Computed values

At the r2SCAN level, Cr3SiB4 (space group Pmmm, orthorhombic) shows a log moment slope with log volume of 2.51 and a hydrostatic bulk modulus of 271 GPa.
According to r2SCAN, PdGdSbO6 (space group P312, trigonal) has a volume of 12.9 Å³ per atom.